HSE06 predicts that a neutral missing Ge atom (VGe) (next to 1 Ge and 3 Si) in trigonal SnGeSi4 (P3m1, #156) (36-atom cell, chemical potentials of the pure elements) (remark: doubtful: it includes the strain energy of another functional's geometry) has an E_form of 1.14 eV.
HSE06 gives S on the Cl site (SCl) in a sheet of ZnCaAsCl (1/8 substitution) (remark: doubtful) a total spin magnetic moment of the cell of 0.000 Bohr magnetons and a maximum spin magnetic moment on a single atom of 0.000 Bohr magnetons.
r²SCAN gives the (010) face of orthorhombic Ni2B (dinickel boride) (Pnma, #62) (t_film = 9.6 Å) a work function Φ of 4.86 eV.
r²SCAN predicts that Y2Ni3MnGe4 (C222) (remark: not the ground state) has an a of 5.703 Å, a lattice constant b of 5.712 Å and a c lattice constant of 10.01 Å.
GW (G0W0@PBEsol) predicts that a sheet of AsSeCl (P21/m) (2 layers) has a computed direct gap E_g,dir of 2.069 eV.
HSE06 gives Ga substituting for In in Ag5In (R32) (1 in 4) a density of states N(E) averaged over approximately E_F ± 0.4 eV of 0.227 states/eV per atom.
r²SCAN predicts that the (001) face of orthorhombic Ni5Pd2Co (Immm, #71) (t_film = 7.5 Å) has a surface energy γ of 2.11 J m⁻².
rVV10 gives Al4Zr2C5 (R-3m) a density of states N(E) averaged over approximately E_F ± 0.4 eV of 0.170 states/eV per atom.
r²SCAN predicts that Sb on the P site (SbP) (8-fold site) in triclinic Cu2La2P3 (P-1, #2) (1/12 substitution) has a density of states N(E) averaged over approximately E_F ± 0.4 eV of 0.117 states/eV per atom.
HSE06 predicts that trigonal Mo2NbTaP4 (P3m1, #156) (remark: doubtful: it includes the strain energy of another functional's geometry) has an E_f of -0.91 eV atom⁻¹.
BEEF-vdW predicts that a neutral Kr interstitial defect (Kr_i) in cubic InCa6O8 (Fm-3m, #225) (calculated in a cell of 30 atoms) has a density of states N(E) averaged over approximately E_F ± 0.4 eV of 0.349 states/eV per atom.
r²SCAN gives the (110) face of tetragonal Pt5Co3Fe2 (P4/mmm, #123) (t_film = 7.6 Å) a work function Φ of 4.99 eV.
r²SCAN predicts that S on the Se site (SSe) (site 3 of 3) in monoclinic Sc6BSe5 (C2/m, #12) (1/15 substitution) has a ΔE_sub of -0.45 eV.
r²SCAN gives the (11-20) face of trigonal Al2CuNi3Hf2 (P3m1, #156) (t_film = 6.1 Å) a density of states N(E) averaged over approximately E_F ± 0.2 eV of 0.794 states/eV per atom.
r2SCAN+SOC gives Zr on the W site (ZrW) in rhombohedral WNb3HfC5 (R3m, #160) (1/4 substitution) (remark: doubtful: it includes the strain energy of another functional's geometry) a ΔE_sub of -2.98 eV.
PBEsol predicts that the (11-20) face of rhombohedral Zr2B (R3m, #160) (t_film = 4.8 Å) has a computed VBM–CBM gap of 0.00 eV.
HSE06 predicts that Na substituting for Ge in alpha-quartz GeO2 (P3121) (1 in 9) has a ΔE_sub of 5.95 eV.
r²SCAN gives Hg on the In site (HgIn) (next to 3 In and 6 La) in trigonal In4Co2La3 (P3, #143) (1/12 substitution) (remark: doubtful: a reported test of magnetic order or of stability may not show what is said of it) a density of states N(E) averaged over approximately E_F ± 0.4 eV of 0.765 states/eV per atom.
SevenNet-l3i5+D3(BJ) (machine-learned potential) gives a neutral missing Nb atom (VNb) (site 4 of 5) in orthorhombic Nb7TaP8 (Amm2, #38) (32-atom cell, chemical potentials of the pure elements) an E_form of 3.58 eV.
SevenNet-l3i5 (machine-learned potential) gives monoclinic Pd25Ta9Si2 (C2, #5) (dopants on mutually distant sites) an energy of the pair relative to the two isolated defects of 0.248 eV.
HSE06 predicts that the (100) face of orthorhombic Ti2WHfO8 (Cmmm, #65) (t_film = 9.9 Å) (remark: doubtful: the cells may differ in a second way, such as a distortion that only some of them made, so their differences needn't come from the stated change) has a work function Φ of 4.53 eV.
HISS gives a (001) thin film of GaInCa3 (t_film ≈ 8 Å, surface ∥ parent {110}_tet, Li replacing the outermost Ca) a density of states N(E) averaged over approximately E_F ± 0.2 eV of 0.330 states/eV per atom.
PBEsol gives the (11-20) surface of ThCu2P2 (P-3m1) (7.9 Å film) an electron affinity of 3.38 eV.
PBEsol gives a neutral missing Sn atom (VSn) (4-fold site) in tetragonal Sn3GaCu4Sr2 (P-4m2, #115) (30-atom cell, chemical potentials of the pure elements) (remark: doubtful) an E_form of 1.86 eV.